## Lu2BaF8 (C2/m)
r2SCAN+U, at the ground state's structure results
predicted position of the Eu(II) 5d state below the host CB edge: 1.01 eV